ordered Mg0.5Zn4.5Ag [R-3m] by r2SCAN → plasma frequency 4.54 eV, rms Fermi velocity 8.41 ×10⁵ m/s, resistivity times mean free path 22.5 ×10⁻¹⁶ Ω m², lowest plasma frequency 4.24 eV, highest plasma frequency 5.08 eV, resistivity times mean free path along best axis 19.3 ×10⁻¹⁶ Ω m²
Na2LiI3 [Immm] by HSE06 → theoretical band gap 4.9 eV
LuPdGe [Imm2] by r2SCAN → electrons per atom (filled shells, Lu 5d) 2.1, band centre from the Fermi level (filled shells, Lu 5d) -3.03 eV, electrons per atom (filled shells, Lu 4f) 14, band centre from the Fermi level (filled shells, Lu 4f) -5.18 eV, electrons per atom (filled shells, Pd 4d) 9.2, band centre from the Fermi level (filled shells, Pd 4d) -3.71 eV
CsSrVO4 [P21/m] by r2SCAN → hole mass (along b) 12 m_e, hole mass (at 3° from the normal to the bc plane) 15 m_e, hole mass (at 3° from c) 34 m_e